Calculated properties

FeNi, (110)-cut slab, ~9 Å thick ({100} of the parent cubic lattice)
functional: DFT (PBEsol)
work function: 4.67 eV